Calculated properties

| Crystal | System | Functional | Remark | Surface deformation energy [eV] | Interaction energy between the distorted adsorbate and distorted surface [eV] | Nonlocal dispersion contribution to the adsorption energy [eV] | ΔE_ZPE on adsorption [eV] | Largest harmonic wavenumber of the adsorbed species [cm-1] |
|---|---|---|---|---|---|---|---|---|
| atomic Cl adsorbed on α-cristobalite SiO2(101) with 4.9 Si-CH3 per nm² | at an adsorbate coverage of 0.61 per square nanometre | r²SCAN+rVV10 | at best metastable, as a reacted form is lower in r2SCAN+rVV10 | 0.18 | -0.51 | -0.10 | 0.01 | 161 |